Computed values

Cs2SnCl4Br2 [I4/mmm] by RS-DDH => theoretical E$_{g}$ 5.0 eV
cesium tin selenide (Cs$_{2}$SnSe$_{3}$) [Cmcm] by LDA => theoretical E$_{g}$ 0.6 eV
Mg-Y-Fe compound Mg$_{2}$YFe$_{2}$ [I4/mmm] by PBEsol => net magnetization 0.6 μB per atom
Ge$_{5}$SSe$_{3}$Te [R3m] by r2SCAN => a-axis lattice constant 3.945 angstrom, c-axis length 53.48 angstrom, crystallographic density D$_{x}$ 5.249 g/cm^3, average nearest-neighbor distance ⟨d$_{NN}$⟩ 2.642 angstrom, shortest Te nearest-neighbour distance 2.757 angstrom, longest Te–neighbour distance in the first coordination sphere 3.269 angstrom
Zn-Co-Sn compound Zn$_{2}$CoSn [P6$_{3}$/mmc] by r2SCAN => C$_{33}$ 191.0 GPa, C$_{44}$ 39.45 GPa, Poisson's ratio (Voigt–Reuss–Hill average) 0.341, aggregate compressional wave velocity V$_{P}$ 4.475 km/s, S-wave velocity of the polycrystalline material 2.197 km/s, Debye temperature derived from elastic moduli 294.3 K
silver lead cadmium chloride (Ag$_{2}$PbCdCl$_{6}$) [R3] by r2SCAN+D3(BJ) => theoretical E$_{g}$ 3.0 eV
GaInPSb [P3m1], -2% (0001) biaxial strain by PBEsol => DOS near E$_{F}$ (about ±0.2 eV) 0.217 states/eV per atom, mean Fermi speed 3.829 10⁵ m/s, strain-induced change in total energy 6.728 meV atom⁻¹, avg. in-plane stress (+ = tension) -1.975 GPa
Ga-Sc-Au compound GaSc$_{2}$Au [Fm$\bar{3}$m] by PET-OMAD-S (machine-learned potential) => ΔE$_{f}$ -0.7 eV atom⁻¹
BiGe$_{2}$SbSe$_{5}$ [Cm], uniaxial [100] strain of +1%, laterally clamped by r2SCAN => average nearest-neighbor distance ⟨d$_{NN}$⟩ 2.609 angstrom, shortest Se nearest-neighbour distance 2.487 angstrom, longest Se–neighbour distance in the first coordination sphere 3.475 angstrom
Ti4N [Cmmm] by HISS => DOS near E$_{F}$ (about ±0.2 eV) 0.261 states/eV per atom
HgGa4Sb4Te [R3m], -2% uniaxial strain along [11-20] by PET-OMat-S (machine-learned potential) => strain-induced change in total energy 2.612 meV atom⁻¹, uniaxial normal stress (compression negative) -1.324 GPa
wurtzite gallium nitride [P6$_{3}$mc], +3% (10$\bar{1}$0) biaxial strain by WC => theoretical E$_{g}$ 1.3 eV; vs lab value: unstrained GaN (P63mc): band gap = 3.39 eV (300 K)
Cu-Sn-Bi compound CuSnBi [F$\bar{4}$3m], at a pressure of 3 GPa by r2SCAN => a-axis lattice constant 6.541 angstrom, crystallographic density D$_{x}$ 9.285 g/cm^3, average nearest-neighbor distance ⟨d$_{NN}$⟩ 2.832 angstrom
lead cadmium tin selenide (PbCdSn$_{2}$Se$_{4}$) [P2/m], -0.8% (001) biaxial strain by r2SCAN (remark: without LO-TO splitting) => ω$_{max}$(Γ) 155 cm-1
Sr-Ni-Zn compound SrNi$_{2}$Zn$_{3}$ [P6/mmm] by LAK => ΔE$_{f}$ -0.2 eV atom⁻¹
Pt7Te [Fm-3m] by PBEsol => Poisson's ratio (Voigt–Reuss–Hill average) 0.439, aggregate compressional wave velocity V$_{P}$ 3.829 km/s, S-wave velocity of the polycrystalline material 1.265 km/s, Debye temperature derived from elastic moduli 170.7 K
titanium vanadium iodide (TiVI$_{6}$) [P$\bar{3}$1m], same cell size and shape as ZrVI$_{6}$ by LDA => net magnetization 0.3 μB per atom
Al$_{3}$Ga$_{3}$S$_{3}$Se$_{2}$Te [P31m], -2% (0001) biaxial strain by LDA => theoretical E$_{g}$ 1.0 eV
CuGa2AsS2 [I-4m2], -2% uniaxial strain along [100] by PET-MAD-S 1.6+D3(BJ) (machine-learned potential) => lowest zone-centre optic mode frequency (negative when imaginary) 71.76 cm-1
MgZnAl [I4mm] by PET-MAD-S 1.6 (machine-learned potential) => ΔE$_{f}$ 0.0 eV atom⁻¹
BaSrMgB2S6 [Cm], +1% biaxial strain in the (100) plane by PET-MAD-S 1.6 (machine-learned potential) => V/N 22 Å³ per atom
ordered Ge$_{0.5}$Sn$_{0.5}$O$_{2}$ [Pmmm] by r2SCAN => lowest zone-centre optic mode frequency (negative when imaginary) 91.60 cm-1, κ$_{l}$,avg (300 K) 15.46 W/(m K), κ$_{l}$,avg (300 K, no isotope scattering) 15.92 W/(m K)
AgCNO [Cmcm], +1% (100) biaxial strain by HSE06+D3 (remark: doubtful: it relaxed to a cell whose proportions differ from the given one's by over 8%) => V/N 16 Å³ per atom
zirconium ruthenium silicide (ZrRu$_{6}$Si$_{4}$) [P$\bar{6}$m2] by HSE06 (remark: without LO-TO splitting) => ω$_{max}$(Γ) 425 cm-1
BeSeTe$_{4}$Zn$_{4}$ [Imm2], +1.5% (100) biaxial strain by PBEsol (remark: doubtful) => mean electronic dielectric constant ε$_{∞}$ 8.509, static refractive index n(0) averaged over directions 2.917
Nb3W [Pm-3n], +2.25% shear strain between [001] and [110] by PBEsol => lowest zone-centre optic mode frequency (negative when imaginary) 101.6 cm-1
silicon carbide [Pnnm], at a pressure of 3 GPa by GLLB-SC => theoretical smallest direct gap 2.244 eV; vs lab value: SiC (3C, F-43m) at ambient pressure: smallest direct gap = 6.0 eV (298 K)
molybdenum tin antimonide (Mo$_{2}$Sn$_{3}$Sb) [Fmm2] by r2SCAN => DOS near E$_{F}$ (about ±0.2 eV) 0.461 states/eV per atom
cesium potassium titanium telluride (Cs$_{2}$K$_{2}$TiTe$_{4}$) [C222] by LDA => mean electronic dielectric constant ε$_{∞}$ 3.521, static refractive index n(0) averaged over directions 1.876
TiSi [P4/mmm], on the lattice of TiAl by AM05 => mean Fermi speed 4.335 10⁵ m/s
ordered Sn$_{0.125}$Si$_{0.875}$ [Amm2] by r2SCAN (remark: without LO-TO splitting) => ω$_{max}$(Γ) 495 cm-1
Ti-Ir-Co-Al compound TiIrCoAl [F$\bar{4}$3m], at a pressure of 16 GPa by WC => net magnetization 0.2 μB per atom